Simulation summary

According to MS1, the point defect Al<sub>Ga</sub> in Ga1 La3 [P6<sub>3</sub>/mmc] (1 out of 6) (remark: doubtful: it includes the strain energy of another functional's geometry) has a substitution energy of 0.34 eV.
According to DFT-r2SCAN, the point defect B<sub>Ga</sub> (site 1 of 3) in ordered Sc<sub>0.25</sub>In<sub>0.375</sub>Ga<sub>0.375</sub>N [P3m1] (1 out of 12) has a substitution energy of 1.03 eV.
At the DFT-r2SCAN level, I substituting for Se in Hf6PtSe2 [P31m] (1 in 12) shows a substitution energy of 2.62 eV.
According to DFT-HSE06, N substituting for O in Ti4Ni2O [Fd-3m] (1 in 4) has a substitution energy of 1.65 eV.
At the optPBE-vdW level, the point defect Ru<sub>Fe</sub> in Fe1 Pt1 Sb2 Zr2 [I-42d] (1 out of 4) shows a substitution energy of -0.43 eV.
At the DFT-HSE06 level, the point defect Zr<sub>Ti</sub> in Pt1 Si1 Ti1 [Pnma] (1 out of 8) shows a substitution energy of -0.40 eV.
At the DFT-HSE06 level, the point defect Al<sub>In</sub> in Br1 Cu1 I3 In1 [P1] (1 out of 5) (remark: doubtful: it includes the strain energy of another functional's geometry) shows a substitution energy of -0.84 eV.
At the DFT-r2SCAN level, the point defect Zr<sub>Ca</sub> in Al1 Ca4 Sn3 [C2/c] (1 out of 16) shows a substitution energy of 1.51 eV.
According to PET-OMat-S (machine-learned potential), Hf substituting for Zr (site 1 of 2) in Zr4TiC5 [C2/m] (1 in 12) has a substitution energy of -0.19 eV.
According to r2SCAN+rVV10, Li substituting for Mg in SrCa3Mg [Pm-3m] (1 in 6) has a substitution energy of 0.25 eV.
At the SevenNet-l3i5 (machine-learned potential) level, the point defect Mg<sub>Cu</sub> in Ca1 Cu2 O3 [Pmmn] (1 out of 16) shows a substitution energy of -3.56 eV.
According to r2SCAN+D3(BJ), Hg substituting for In in Bi2Te3-type In2Te3 [R-3m] (1 in 14) (remark: doubtful: it includes the strain energy of another functional's geometry) has a substitution energy of 1.11 eV.
At the DFT-PBEsol level, Nb substituting for Cr in Ba2ZrCrO6 [Fm-3m] (1 in 4) shows a substitution energy of -3.65 eV.
At the DFT-r2SCAN level, the point defect Nb<sub>W</sub> (next to 1 Ge and 9 Si) in ordered W<sub>0.75</sub>Mo<sub>0.25</sub>Ge<sub>0.25</sub>Si<sub>1.75</sub> [Imm2] (1 out of 9) shows a substitution energy of -0.46 eV.
According to DFT-r2SCAN, the point defect Ag<sub>Pd</sub> (site 3 of 4) in In2 Ni1 Pd9 [P4/mmm] (1 out of 18) (remark: doubtful: it includes the strain energy of another functional's geometry) has a substitution energy of 0.34 eV.
At the vdW-DF3-opt1 level, the point defect Sr<sub>Ba</sub> in barium oxide (BaO) [P4<sub>2</sub>/mnm] (1 out of 16) (remark: doubtful: it includes the strain energy of another functional's geometry) shows a substitution energy of -0.30 eV.